Relaxed structures from a DFT study of a free-standing (101) film of 8 cation layers cut from polar orthorhombic (Pca21) ZrO2; polar axis c, with 3 HF taken up on each face per 37 Å² cell

They can include metastable forms, forms that only their symmetry keeps from distorting, and reference structures, such as a clean host or a free molecule. Many lattices were held, and may come from another functional. Learned potentials proposed many of the starting structures, and made any amorphous part.

A film (6 F, 6 H, 32 O and 16 Zr atoms), relaxed in r2SCAN+rVV10:
60
Lattice="5.0622 0 0 0 7.3253 0 0 0 31.4" pbc="T T F"
H 2.297 1.753 7.009
O 2.541 0.838 7.251
H 3.53 0.82 7.326
F 1.752 3.52 7.293
F 5.051 0.566 7.49
H 3.194 5.752 7.908
O 2.615 5.8 8.678
F 4.454 2.998 8.825
Zr 1.253 0.195 8.986
Zr 1.266 3.969 9.143
O 0.159 5.682 9.198
O 1.948 2.037 9.635
O 4.63 0.572 10.236
Zr 3.847 5.851 10.692
Zr 3.717 2.263 10.802
O 2.521 4.221 10.805
O 2.142 7.074 10.937
O 5.034 3.873 11.07
O 2.502 2.114 12.458
O 4.704 6.229 12.472
O 5.029 1.845 12.745
Zr 1.282 3.784 12.692
Zr 1.275 0.188 12.75
O 2.178 5.563 13.138
O 4.874 4.037 14.142
O 2.539 0.399 14.384
Zr 3.828 2.037 14.459
Zr 3.782 5.744 14.456
O 2.37 3.496 14.638
O 0.005 0.047 14.71
O 5.043 2.232 16.116
O 2.508 5.746 16.117
Zr 1.336 0.136 16.315
Zr 1.305 3.806 16.372
O 2.529 1.804 16.538
O 5.053 5.434 16.455
O 0.077 0.336 17.969
O 2.618 3.898 17.984
Zr 3.855 1.948 18.101
Zr 3.813 5.592 18.109
O 2.575 7.218 18.22
O 0.087 3.58 18.337
O 2.52 1.925 19.69
O 4.916 5.84 19.803
Zr 1.324 0.039 19.905
Zr 1.403 3.636 19.977
O 2.386 5.445 19.987
O 0.071 1.791 20.272
O 2.644 0.084 21.506
O 2.938 3.539 21.571
Zr 3.702 5.516 21.637
Zr 3.765 1.729 21.793
O 0.44 4.334 21.754
F 0.049 7.16 21.973
H 0.601 3.84 22.572
F 0.041 2.183 23.252
F 3.427 5.464 23.548
H 1.595 1.695 23.687
O 2.573 1.664 23.767
H 2.827 2.353 24.391

A film (6 F, 6 H, 32 O and 16 Zr atoms), relaxed in r2SCAN+rVV10:
60
Lattice="5.0622 0 0 0 7.3253 0 0 0 31.3" pbc="T T F"
H 2.386 1.774 7.013
O 2.641 0.871 7.281
H 3.632 0.861 7.346
F 1.782 3.534 7.301
F 0.099 0.64 7.434
H 3.25 5.763 7.91
O 2.668 5.818 8.678
F 4.48 3.064 8.81
Zr 1.301 0.234 8.972
Zr 1.321 4.016 9.148
O 0.203 5.723 9.133
O 1.959 2.07 9.671
O 4.587 0.604 10.112
Zr 3.904 5.899 10.646
Zr 3.801 2.321 10.77
O 2.582 4.248 10.842
O 2.11 7.027 10.942
O 0.037 3.97 11.027
O 2.591 2.07 12.433
O 4.645 6.417 12.45
O 0.054 1.87 12.606
Zr 1.325 3.768 12.677
Zr 1.358 0.209 12.777
O 2.088 5.561 13.28
O 4.606 4.059 13.813
Zr 3.882 2.084 14.318
Zr 3.887 5.861 14.416
O 2.611 0.395 14.493
O 2.069 3.192 14.634
O 0.069 0.236 14.686
O 4.636 2.62 16.135
O 2.62 5.559 16.068
O 0.083 5.421 16.262
Zr 1.377 7.276 16.333
Zr 1.359 3.722 16.458
O 2.144 1.756 16.904
O 4.714 0.278 17.578
Zr 3.884 5.607 17.971
Zr 3.89 2.049 18.1
O 2.636 3.894 18.171
O 2.115 6.726 18.234
O 0.098 3.731 18.379
O 2.55 1.671 19.667
O 4.577 6.092 19.792
Zr 1.471 3.423 19.987
Zr 1.294 7.244 20.068
O 0.048 1.739 20.153
O 2.052 5.349 20.362
O 2.885 3.385 21.552
F 0.202 4.081 21.56
O 2.628 0.049 21.686
Zr 3.613 5.43 21.668
Zr 3.834 1.638 21.831
O 0.08 7.001 22.039
H 0.655 7.028 22.812
F 0.18 2.03 23.202
F 3.354 5.284 23.588
H 1.737 1.979 23.697
O 2.705 1.861 23.834
H 3.011 2.658 24.287
